Crystal & Symmetry & Functional & Result \\
\hline
Ba3AgTe2O9 & P-3m1 & r²SCAN & Ag 4d electron count per atom (filled states) 9.7; E_F-referenced center of mass of the occupied Ag 4d partial DOS -2.80 eV; Ba 5p electron count per atom (filled states) 5.9; E_F-referenced center of mass of the occupied Ba 5p partial DOS -12.65 eV; Te 5s electron count per atom (filled states) 1.0; E_F-referenced center of mass of the occupied Te 5s partial DOS -10.01 eV \\
Ba2Zn(PO4)2 & C2/m & r²SCAN & Ba 5p electron count per atom (filled states) 5.9; occupied Ba 5p band center relative to the valence band maximum -10.33 eV; Zn 3d electron count per atom (filled states) 9.9; occupied Zn 3d band center relative to the valence band maximum -4.88 eV; P 3p electron count per atom (filled states) 1.0; occupied P 3p band center relative to the valence band maximum -4.86 eV \\